DFT results

When the (10-10) surface of Zr9Mo4O3 (P63/mmc) is calculated with r²SCAN, the E_surf is 1.75 J m⁻². When TiSn2 (P6222) is calculated with HSE06, the E_form is -0.18 eV per atom. When a (30-32)-oriented hexagonal KXe34F surface (P-6m2) is calculated with r2SCAN+rVV10 (remark: perhaps lowered by a distortion), the E_surf is 0.05 J m⁻². We ran the study of adsorption in HSE06 (starting from r2SCAN's structures) on the (001) surface of Ti5Ag4 (I4/mmm) (remark: on one of two sides that nearly tie) and found that its Cl adsorption energy (HSE06) is -1.15 eV. When trigonal Ti7V2Sn2C7N (P3m1) is calculated with r²SCAN, the V/N is 11.5 A^3/atom. When HfZrF8 (C2) is calculated with r²SCAN, the crystal density is 5.76 g cm⁻³, the decomposition energy (negative if stable) is 6 meV/atom and the cohesive energy (E_coh) is 5.96 eV per atom. When a (111)-oriented cubic Ni12Ga4B surface (Im-3m) is calculated with r²SCAN (remark: on the B side of (111), with the saddle 0.20 eV below the gas), the energy barrier for dissociating gaseous H2O on the surface (r²SCAN) is 0.00 eV. When monoclinic In2Al4AsP5 (Cm) is calculated with r2SCAN+rVV10, the magnetic moment per atom is 0.00 μB per atom.